| compound | functional | Co-P distance (centre to ligand) [Å] | Co-H distance (centre to ligand) [Å] | intrinsic atomic orbital charge on the central Co [e] | Bader charge on the central Co [e] |
|---|---|---|---|---|---|
| gaseous CoH(PF3)4 | PBE0-D3(BJ) | 2.045 | 1.476 | 0.05 | -0.08 |